compound & system & theory & remark & E$_{TS}$ − E(gas-phase reactant) [eV] \\
\hline
HCOOH* dissociation to COOH* + H* on O/Mo(110) with 6.2 O atoms/nm² & surface cell area 1.12 nm² & rev-vdW-DF2 & this method missed its lab check on clean surfaces' barriers; the barrier may be too high, as the path starts above the reactants' lowest state; the layer rearranges into a higher form than its reference, and a lower one may exist; any barrier to entering the layer is left out & -0.84 \\
the reaction Ru(acac)2(CO)2* → Ru(acac)2(CO)* + CO* on Ru(0001) precovered with 1.3 acac per nm² & 1.59 nm² cell, acac: acetylacetonate & RPBE//rev-vdW-DF2 & any barrier to entering the layer is left out & 1.26 \\
Zn(C$_2$H$_5$)(acac)(a) → Zn(C$_2$H$_5$)(a) + acac(a) on rhodium(111) & acac: acetylacetonate & RPBE//rev-vdW-DF2 & - & 0.17 \\